DFT results

Calculations on PbVAsO6 [P312] with PBEsol yield an elastic Debye temperature θ_D of 385.2 K.